Crystal, Space group, Method, Remark, Magnetic moment [μB/atom]
γ-FeLiO2, -, DFT-PBE, -, 0.00
Li2MnS2, "I2_12_12_1, no. 24", DFT-r2SCAN, -, 0.00
BaNdO6V2, "Fm-3m, no. 225", DFT-PBE, 4f moments left out, 0.00
LaPtGa, I41md, DFT-r2SCAN, -, 0.00
AlBeP2, "I-42d, no. 122", DFT-r2SCAN, -, 0.00
F4ORb2Tc, "Cmcm, no. 63", DFT-r2SCAN, -, 0.00
BaBr4Rb2, "I-42d, no. 122", r2SCAN+rVV10, -, 0.00
Ag2BaS4Si, "I222, no. 23", r2SCAN+rVV10, -, 0.00
NdB4, P4/mbm, DFT-PBE, 4f moments left out, 0.00
F4FeO2V, "Pc, no. 7", DFT-PBE, -, 0.00
BaSe3Si, "C2/m, no. 12", r2SCAN+rVV10, -, 0.00
CuO3V, "Im-3, no. 204", DFT-r2SCAN, -, 0.00
AsLa5NiSn, "Fmmm, no. 69", DFT-r2SCAN, the magnetic order is undecided, 0.00
AlAuHf, "Pnma, no. 62", DFT-r2SCAN, -, 0.00
CuMg2Ni3O6, "Cm, no. 8", DFT-r2SCAN, the magnetic order is undecided, 0.08
NaSbTe2, "R-3m, no. 166", DFT-r2SCAN, -, 0.00
MgSnTh, "I4/mmm, no. 139", DFT-r2SCAN, -, 0.00
AsBePd, "F-43m, no. 216", DFT-r2SCAN, -, 0.00
rock-salt CoO, "Fm-3m, no. 225", DFT-r2SCAN, -, 0.00
tetragonal O3PbV, -, r2SCAN+rVV10, -, 0.00
AlCdCl4, "P-3, no. 147", r2SCAN+rVV10, -, 0.00
LiYTeSe, R3m, DFT-r2SCAN, -, 0.00
Cs3O3Y, "C2/m, no. 12", DFT-r2SCAN, -, 0.00
Bi4Cu3La3, "I-43d, no. 220", DFT-r2SCAN, -, 0.00